r2SCAN meta-GGA run on Co3NiCu8 (space group P3m1) finished: cell volume per atom = 11.2 Å³ per atom